DFT results

| compound | system | method | remark | result |
|---|---|---|---|---|
| gas-phase reaction Sr(OEt)2 → SrH(OEt) + MeCHO | - | r²SCAN-D4//PBE0-D3(BJ) | not checked against measurements | reaction enthalpy change, ΔH_rxn (298 K) 226.4 kJ/mol |
| gaseous Co(SiCl3)(CO)2⁻ | doublet, anion of: dicarbonyl(trichlorosilyl)cobalt | ωB97X-D3(BJ) | - | vibrational zero-point energy 0.582 eV |
| the reaction Ti(N(CH3)2)Cl* → Ti(N(CH3)2)* + Cl* on Al-terminated Al3Ti(110) | - | rev-vdW-DF2 | this method puts whole depositions too far uphill; the program warned about an electronic state | surface reaction energy ΔE, each adsorbate in its own cell 0.93 eV |
| splitting of a free NO₂ molecule into neutral NO and O fragments | - | ωB97M-V//ωB97X-D3(BJ) | not checked against measurements | bond dissociation energy (BDE) at 0 K 3.10 eV |